[PBEsol + Kubo-Greenwood] cobalt monosilicide [P213], randomly distributed C interstitials, 3.1 defects per 100 lattice sites, initialized ferromagnetically, no phonons, orientationally averaged (remark: not checked against measurements; unreliable and perhaps mostly an artifact, as the method gives even the perfect crystal a sizable resistivity; the host has few or slow carriers, so it may be off severalfold; the interstitials may not be on their most stable site; another site could change it twofold or more): spin-up residual resistivity (spin parallel to the initial moments) = 800 micro-ohm cm, spin-resolved residual resistivity for spin opposite to the starting magnetization = 800 micro-ohm cm